r²SCAN run on ordered Li2BaFeAlAs2.75P0.25 (Cmm2) finished: largest atomic magnetic moment = 2.84 μB, spontaneous magnetization = 0.00 T, absolute spin polarisation at the Fermi level = 0.00 %, energy gain of the FM state over the most stable alternative spin configuration = -316 meV per magnetic atom
r2SCAN+rVV10 run on HfMnBi2S6 (Pmn21) finished: density ρ = 6.13 g/cc, ΔE vs. competing phases = 34 meV/atom, atomisation energy per atom = 4.33 eV/atom
diffusion Monte Carlo on cohesion (with LDA's fixed nodes) run on SeBr2 (selenium dibromide) (P42/mnm) finished: atomisation energy per atom calculated with diffusion QMC = 1.60 eV/atom
r²SCAN run on SnCo3Fe2 (P-3m1) finished: theoretical band gap Eg = 0.00 eV
HSE06+D3 run on Nb2MoO7 (C2/c) finished: heat of formation = -2.40 eV/atom
r²SCAN run on ZnRh2O5 (Pmn21) (remark: the magnetic order is undecided) finished: magnetic moment per atom = 0.00 μB/atom
r2SCAN+rVV10 run on Cu2TiO6Se (P-1) finished: theoretical band gap Eg = 0.63 eV
r2SCAN+rVV10 run on InTlSiF6 (Fmm2) finished: cell volume per atom = 15.8 Å3/atom
r²SCAN run on In2Be3O4 (I-4m2) finished: magnetic moment per atom = 0.00 μB/atom
PBEsol+DMFT at 600 K with a fixed double counting run on TaMoC (C2/m) finished: DMFT magnetic-ion character of the band-edge states (lesser of the two edge values, 0 if there is no gap or a broad band defines it) = 0.00 %
r2SCAN+rVV10 run on Cs3Rb(O2)3 (R-3c) finished: cell volume per atom = 21.7 Å3/atom
r²SCAN run on FeSr2LiN2 (P42/mmc) finished: G = 36 GPa, Young's modulus (Y) = 91 GPa